Calculated properties

According to r2SCAN+rVV10, a cadmium(0001) coating on C54-structured titanium disilicide (010) has an interfacial cleavage energy of 1.48 J m-2, an interfacial work of adhesion (bounded above by 2γ of the metal) of 0.92 J m-2, a Young's contact angle of 0 deg and an equilibrium interface separation d_eq of 2.02 Å.

According to r²SCAN, the cobalt distannide/aluminum nitride (0001) interface has an areal energy density of the interface of 1.84 J m-2.

At the a dielectric-dependent hybrid with spin–orbit coupling level, La0.5Y0.5InO3/lanthanum indate on LaInO3(001) shows a hole barrier from La0.5Y0.5InO3 into LaInO3 of -0.081 eV, a theoretical E_g(La0.5Y0.5InO3) of 4.668 eV and a theoretical E_g(LaInO3) of 4.780 eV.

According to r²SCAN, Ge in place of Si at the interface of Ti5Si3(10-11) on Si(001) (1.69×10¹⁴ per cm²) (remark: the contact is strongly strained; an idealized interface; this method failed its lab check) has a relative energy when substituting for Si in the bulk-like region of Si (main interface site = 0) of 0.03 eV, a relative energy (Si site in the 7th atomic layer of Si vs. main interface site) of 0.03 eV, an E(Si site, 3rd atomic layer of Si) − E(main interface site) of 0.00 eV, a dopant energy on the Si lattice site in the second Si atomic layer from the interface, relative to the primary interface site of 0.03 eV, a total energy with the impurity replacing Si in the first atomic layer of Si minus that with it at the main interface site of 0.05 eV and a dopant energy on the Si sublattice deep inside Ti5Si3, relative to the primary interface site of 0.17 eV.

At the r²SCAN level, a crystalline W3ZrC4/a-Al2O3 gate stack, with 7 interfacial O atoms per nm² (remark: a learned potential made the glass) shows a vacuum work function of the electrode cleaved from the insulator of 4.903 eV.

At the r2SCAN+rVV10 with HSE06 band edges level, the arsenic triselenide (010) (P21/c)/CdZnTe2(112) (P-4m2) [zincblende (110)] heterointerface shows a hole barrier from As2Se3 into CdZnTe2 of -0.69 eV and an electron barrier from CdZnTe2 into As2Se3 of -0.25 eV.

At the r2SCAN+rVV10 level, the indium antimonide (110) (F-43m)/lanthanum indate (100) (Pnma) interface shows a work of separation (WoS) of 0.64 J m-2, a minimum interfacial distance of 2.13 Å and an interfacial dipole energy of 0.58 eV.

At the r2SCAN+rVV10 level, the thorium mononitride (110) (Fm-3m)/silver aluminum selenide (101) (I-42d) interface (remark: this method failed a lab check: work of separation) shows a work of separation (WoS) of 1.54 J m-2.

At the r2SCAN+rVV10 with HSE06 band edges level, Fm-3m SrF2(111) on P41212 SiO2(001) shows a hole barrier from SrF2 into SiO2 of -0.65 eV and an electron barrier from SiO2 into SrF2 of 0.87 eV.

According to r2SCAN with HSE06 band edges, the YIn3/aluminum antimonide (001) interface (remark: this method failed its lab check) has a Schottky barrier height for electrons of 0.67 eV and a Schottky barrier height for holes of 0.90 eV.

At the r²SCAN level, the Pd2Ga/gallium nitride (000-1) interface shows an areal energy density of the interface of 1.68 J m-2.

At the r²SCAN level, NiZn on Si(110) shows an areal energy density of the interface of 0.05 J m-2.

At the r²SCAN level, crystalline Tc3Re on amorphous HfSiO4 with 7 O/nm² between them (remark: a learned potential made the glass) shows a vacuum work function of the electrode cleaved from the insulator of 5.716 eV and a work of separation W_sep without relaxation of 1.068 J m-2.

At the HSE level, the zinc tin antimonide (100) (I-42d)/cadmium tin arsenide (100) (I-42d) heterointerface, fit 3 (remark: not checked against measurements) shows a hole barrier from ZnSnSb2 into CdSnAs2 of 0.58 eV and an electron barrier from CdSnAs2 into ZnSnSb2 of 0.75 eV.

According to r2SCAN+rVV10 with HSE06 band edges, the cesium lead chloride (110) (Pm-3m)/cadmium sulfide (110) (F-43m) heterointerface has a hole barrier from CsPbCl3 into CdS of 0.59 eV.

At the r²SCAN level, F as an interstitial at the interface of C54-TiSi2(311) on Si(111) (1.3×10¹⁴ per cm²) (remark: another sort of site lies lower; an idealized interface; this method failed its lab check) shows an n-SBH shift relative to the undoped interface of 0.01 eV.

According to HSE, chlorine on an interstitial interface site of a NiGe(101) film on Ge(111) (1.79·10¹⁴ at./cm²) (remark: another sort of site lies lower; a lone dopant may differ; an idealized interface; the same calculation in r2SCAN failed its lab check) has an impurity energy at the interface relative to the Ge interior of -2.53 eV, a dopant energy at the interface relative to that in bulk NiGe of -3.80 eV and a partitioning energy (bulk NiGe minus bulk Ge) of 1.26 eV.

At the r2SCAN+rVV10 level, the gadolinium scandate (110) (Pnma)/bismuth vanadate (010) (Pbcn) interface shows a work of separation (WoS) of 1.45 J m-2, a minimum interfacial distance of 1.80 Å and an interfacial dipole energy of -0.47 eV.

According to r²SCAN, Si0.5Ge0.5 on (001) Si with Zn substitution for either Ge or Si at the interface (1.69·10¹⁴ at./cm²) (remark: the alloy is an ordered stand-in) has an energy at the Si site in the second atomic layer of Si0.5Ge0.5 relative to the main interface site of 0.00 eV, a dopant energy on the Ge sublattice deep inside Si0.5Ge0.5, relative to the primary interface site of 0.05 eV and a dopant energy on the Si sublattice deep inside Si0.5Ge0.5, relative to the primary interface site of -0.07 eV.

According to dielectric-dependent PBE0, a-Zr0.8Ta0.2O2.1 on 4H-SiC (remark: a learned potential made the glass) has a theoretical E_g (insulator) of 5.549 eV.

At the r2SCAN+rVV10 level, the Ta2GaC(0001) (P63/mmc)/tungsten diphosphide (010) (Cmc21) interface shows a work of separation (WoS) of 3.40 J m-2, a minimum interfacial distance of 2.36 Å and a contact potential of 0.13 eV.

According to dielectric-dependent PBE0, a-Ge0.6Hf0.4O2 on gallium nitride (remark: a learned potential made the glass) has a theoretical E_g (insulator) of 5.861 eV.

At the r2SCAN+rVV10 with HSE06 band edges level, Fm-3m PbS(100) on Pm-3m SrTiO3(100) shows a hole barrier from PbS into SrTiO3 of 2.46 eV.

At the r2SCAN+rVV10 with HSE06 band edges level, NbIr(101) (P4/mmm) on top of alumina(0001) (R-3c) (remark: this method failed a lab check: a barrier's change between two metals on one substrate) shows a Schottky barrier height for electrons of 4.27 eV and a Schottky barrier height for holes of 3.92 eV.